Calculated properties

At the r2SCAN meta-GGA level, an excess Y atom in non-crystalline TiO2 (charge state +3, ground-state site in each structural model, averaged over models) (remark: this method missed its lab check; a learned potential made the glass) shows a NN distance around Y of 2.23 Å.